First-principles data

formula; symmetry; system; functional; remark; result
indium gallium zinc oxide; P2/m, monoclinic; Hf_{In}-Vac_{Ga} associate, Ga and Zn ordered in rows, charge -1, spin 1/2, on the In site with 6 O at a mean 2.19 Å, about C1 symmetry, nucleus: Ga with 5 O at 1.80 to 2.17 Å, 2.17 Å from the atom with the most spin; r2SCAN on HSE06 geometries; "the isotropic part lacks core polarization; in a test radical the isotropic part was over 25% off the all-electron value"; "isotropic hf interaction constant a of ⁶⁹Ga -44.2 MHz; b(⁶⁹Ga) (axial hf term, A∥ = a + 2b) -1.05 MHz"
Σ7 (21-30)[0001] symmetric tilt grain boundary in hcp Ru; -; -; r²SCAN; -; maximum interstitial hole radius (hole center to nearest nucleus) 2.02 Å
amorphous SiO2 with 4.1 OH groups/nm²; -; "C atom (bonded to 3 H and N; one of 4 alike) of intact adsorbed Hf(NEtMe)4, areal coverage of 0.69 per square nanometer"; HSE06 ΔSCF on r2SCAN+rVV10 geometries; "its lab check passed, but had no case like this; one small patch, and a learned potential made the glass; the surface is metastable, as it has a lower form; at best metastable, as a reacted form is lower"; C 1s core-level binding energy (CLBE, from the surface's pre-adsorption vacuum level, aligned to one measured peak) 290.88 eV
Si(100) (2×1) reconstructed surface with every dimer atom capped by one H; -; reaction TiI4 → TiI3* + I* (opening one of the surface's Si-Si bonds), cell footprint 1.18 nm²; HSE06-D3(BJ)//r2SCAN+rVV10; r2SCAN+rVV10 missed its lab check on barriers; "Ea from the adsorbed state 1.22 eV; apparent barrier (transition state vs. separated reactants) 0.41 eV"
dissociation of adsorbed SiH3F into adsorbed SiH2F and H on Mo(111); -; -; RPBE//rev-vdW-DF2; not checked against measurements; energy of reaction with all species adsorbed separately -1.43 eV
gas-phase ligand-exchange reaction WCl5 + SiH3N(CH3)2 → W(N(CH3)2)Cl4 + SiH3Cl; -; -; transition-state theory with Eckart tunneling on ωB97M-V//ωB97X-D3(BJ); "not checked against measurements; overstated, as the saddle lies below the reactants; strong spin-orbit coupling is left out"; "log10 of the per-collision reaction probability at 100 °C in the high-pressure limit -6.7; log10 of the per-collision reaction probability at 200 °C in the high-pressure limit -6.8; log10 of the per-collision reaction probability at 300 °C in the high-pressure limit -6.8; log10 of the per-collision reaction probability at 400 °C in the high-pressure limit -6.7"
perovskite BaZrO3; -; (001) film at -3% biaxial strain, space group I4/mcm, pseudocubic axes a ≤ b, single domain at 0 K and fixed strain; GGA-PBEsol; not checked against measurements; "isotropic average of the static dielectric tensor 47.0; total (electronic + ionic) out-of-plane dielectric constant 79.7; static relative permittivity along the a axis 30.6; b-axis static dielectric constant 30.6; zero-frequency relative permittivity for E ∥ c 79.7"
HfO2; Pca21; Ti on Hf's site next to a vacancy of Hf, in its lowest form at each charge; r²SCAN; not checked against measurements; "relaxation volume at charge -2, Fermi level at the top of the valence band 2.4 Å^3; defect relaxation volume in charge state -2 at EF = E_CBM -1.1 Å^3; linear strain dependence of the formation energy under in-plane biaxial tension on (001), defect charge -2, Fermi level pinned at the valence band edge 86 meV/%; formation energy strain slope, uniaxial tension ∥ [100], q = -2, EF − E_VBM = 0 103 meV/%"